Calculated properties

Q: What does r2SCAN give for the V3Al2C(100) surface (P4132, cubic) (terminated by half a layer of VC over Al)?
A: The tensile surface stress averaged over directions is 1.7 N/m.